{"compound": "NiRhSn4", "space_group": "P4/mmm", "system": "gap: HSE06, wavelength: 228, period: 100, width: 30, height: 150", "method": "Meep, on r2SCAN", "wire-grid polarizer extinction ratio at 228 nm [dB]": 23.9, "optical transmission through the wire-grid polarizer (WGP) at 228 nm [%]": 49}